Simulation summary

Formula; Space group; Theory; Result
BiIn2SbO8; Cmmm, no. 65; r²SCAN; "average Bader volume per Bi atom 13.0 Å3; average Bader volume per In atom 11.4 Å3; average Bader volume per Sb atom 9.3 Å3; average Bader volume per O atom 13.6 Å3"
CeSbOS2; P2_1/m, no. 11; r2SCAN+rVV10; "average Bader volume per Ce atom 17.7 Å3; average Bader volume per Sb atom 22.0 Å3; average Bader volume per O atom 11.9 Å3; average Bader volume per S atom 25.5 Å3"